Simulation summary

rhombohedral Zn5Cd2S5Se2 (R3m), Cl_S (site 4 of 5), 1-in-15 replacement
functional: rev-vdW-DF2
remark: doubtful: it includes the strain energy of another functional's geometry
substitution energy E_sub: 0.77 eV

triclinic Sn2GeTe4 (P-1), Bi_Sn, 1-in-10 replacement
functional: DFT (LDA)
remark: doubtful: it includes the strain energy of another functional's geometry
substitution energy E_sub: 0.14 eV

cubic NiFeSr2O6 (Fm-3m), Cu_Fe, 1-in-4 replacement
functional: DFT (r2SCAN)
remark: doubtful
substitution energy E_sub: 4.19 eV

rhombohedral Al7P3As4 (R3m), Ge_Al (site 2 of 7), 1-in-21 replacement
functional: hybrid DFT (HSE06)
remark: doubtful: it includes the strain energy of another functional's geometry
substitution energy E_sub: 2.34 eV

monoclinic Pt2La2Ge3 (P21/m), K_La (9-fold site), 1-in-8 replacement
functional: hybrid DFT (HSE06)
substitution energy E_sub: 2.89 eV

hexagonal Al3RhSc3Si2 (P-62m), Cd_Al, 1-in-9 replacement
functional: DFT (PBEsol)
substitution energy E_sub: 0.84 eV

trigonal HfSrB2C2 (P-3m1), O_C, 1-in-8 replacement
functional: MACE-MPA-0 (machine-learned potential)
substitution energy E_sub: -0.79 eV

Mg3RuO6 (R-3), Mn substituting for Ru (site 2 of 2), 1 in 4
functional: DFT (PBEsol)
substitution energy E_sub: -1.15 eV

SrPt2Cd4 (P42/mnm), Ni substituting for Pt, 1 in 8
functional: hybrid DFT (HSE06)
substitution energy E_sub: 1.50 eV

SrCu4Sn (F-43m), Mn substituting for Cu, 1 in 16
functional: SCAN+rVV10
remark: doubtful: it includes the strain energy of another functional's geometry
substitution energy E_sub: 0.52 eV

pyrite-type SnO2 (Pa-3), Rh substituting for Sn, 1 in 16
functional: DFT (PBEsol)
substitution energy E_sub: 3.42 eV

cubic Mo2WNb (F-43m), Zr_W, 1-in-8 replacement
functional: r2SCAN+SOC
substitution energy E_sub: 0.46 eV

orthorhombic Ga3Pd4La2Si (C222), Hg_Ga (4-fold site), 1-in-9 replacement
functional: DFT (r2SCAN)
substitution energy E_sub: 1.02 eV

rhombohedral Cu3NiMg2 (R-3m), Zn_Mg, 1-in-8 replacement
functional: hybrid DFT (HSE06)
substitution energy E_sub: 0.35 eV

orthorhombic ordered Ga0.25Al0.75P (Pmm2), Zn_Al (site 1 of 2), 1-in-12 replacement
functional: vdW-DF-C09
remark: doubtful: it includes the strain energy of another functional's geometry
substitution energy E_sub: 1.73 eV

tetragonal Mn3N2 (I4/mmm), Ca_Mn (5-fold site), 1-in-24 replacement
functional: BEEF-vdW
remark: doubtful: it includes the strain energy of another functional's geometry
substitution energy E_sub: -0.14 eV